Computed values

Within r²SCAN ΔSCF on r²SCAN+rVV10 geometries, an F atom (bonded to Ga; accepting an H bond from O; one of 3 alike) of intact adsorbed GaF3 on hydroxyl-covered (0001) face of alpha-Al2O3 bearing 15.3 bridged OH groups per square nanometre (areal coverage of 0.73 per square nanometer) (remark: its lab check passed, but had no case like this) is found to have a core-level F 1s binding energy (from the vacuum level of the adsorbate-free surface, calibrated to one measured line) of 689.65 eV.